First-principles data

[RPBE//rev-vdW-DF2] the reaction Si2H6* → 2 SiH3* on Ni/Si-terminated NiSi(111) precovered with 1.9 (EtCp) per nm², 1.54 nm² cell (remark: the barrier may be far too high, as the top wasn't joined to the reactant; no saddle, as the path falls straight to the products): energy of the proposed path's top above the separately adsorbed products = 2.35 eV
[RPBE//rev-vdW-DF2] reaction AlH(CH3)2* → Al(CH3)2* + H* on Al-terminated γ-TiAl(110) precovered with 3.7 CH3CH(CH3)O per nm², supercell area of 1.37 nm² (remark: the layer rearranges into a higher form than its reference, and a lower one may exist; the search may have missed a lower arrangement of the layer; the barrier may be far too high, as the top wasn't joined to the reactant; no saddle, as the path falls straight to the products; further bonds break past the saddle): energy of the proposed path's top above the separately adsorbed products = 1.57 eV